Computed values

| formula | system | method | remark | isotropic hyperfine parameter a(⁶⁹Ga) [MHz] | Ga-69 dipolar hyperfine constant A_dip (A∥ = A_iso + 2A_dip) [MHz] |
|---|---|---|---|---|---|
| GaN (gallium(III) nitride) | Cd at the Ga position neighboring Sn at the Ga position (Cd_Ga–Sn_Ga), charge +1, spin 1/2, about Cs symmetry, nucleus: Ga with 4 N at 1.92 to 1.98 Å, 5.2 Å from the atom with the most spin, mean of 2 alike | PBEsol on HSE06 geometries | the isotropic part lacks core polarization | -12.7 | 2.74 |